Simulation summary

compound	symmetry	method	result
Nb11W	#65	DFT-PBEsol	bulk modulus B 191 GPa
AlYZn2	#225	HSE03	atomic volume 18 Å³/atom